First-principles data

formula & space group & functional & magnitude of the Au spin magnetic moment with spin-orbit coupling [Bohr magnetons] \\
\hline
AuSe4S2Br2 & No. 2 & r2SCAN+rVV10 & 0.30 \\